Computed values

- Ag8CuCd3Sn4Se12S4 (space group Cm): r²SCAN+rVV10 total magnetic moment per atom 0.00 Bohr magnetons per atom
- Ba2Bi2Ca (space group Cmc2_1): r²SCAN+rVV10 total magnetic moment per atom 0.00 Bohr magnetons per atom
- BaSrGdNbO6 (space group P21): r²SCAN+rVV10 (remark: the magnetic order is undecided) total magnetic moment per atom 0.70 Bohr magnetons per atom
- GeLi2Pd (space group F-43m): r²SCAN+rVV10 total magnetic moment per atom 0.00 Bohr magnetons per atom
- BaCo3O14P4 (space group P2_1/c): r²SCAN+U total magnetic moment per atom 0.00 Bohr magnetons per atom
- Dy2Ni3Si5 (space group Ibam): r²SCAN (remark: 4f moments left out) total magnetic moment per atom 0.00 Bohr magnetons per atom
- C2H4O2N2 (space group P2_1/c): r²SCAN+rVV10 total magnetic moment per atom 0.00 Bohr magnetons per atom
- LaZnGa3 (space group I4mm): r²SCAN total magnetic moment per atom 0.00 Bohr magnetons per atom
- CrInO3 (space group Pnma): r²SCAN total magnetic moment per atom 0.00 Bohr magnetons per atom
- AgNb14O36 (space group Immm): r²SCAN (remark: the magnetic order is undecided) total magnetic moment per atom 0.02 Bohr magnetons per atom
- AgGaTe3Zn (space group Cm): HSE06 total magnetic moment per atom 0.00 Bohr magnetons per atom
- NiIr4 (space group I4/m): r²SCAN total magnetic moment per atom 0.24 Bohr magnetons per atom
- In9N9Sr19 (space group C2/m): r²SCAN+rVV10 (remark: the magnetic order is undecided) total magnetic moment per atom 0.01 Bohr magnetons per atom
- Ca2GaNPb (space group P2_1/m): r²SCAN total magnetic moment per atom 0.00 Bohr magnetons per atom
- TbCrTeO6 (space group P-31c): r²SCAN+rVV10 (remark: 4f moments left out) total magnetic moment per atom 0.00 Bohr magnetons per atom
- SiTi5 (space group R32): r²SCAN total magnetic moment per atom 0.00 Bohr magnetons per atom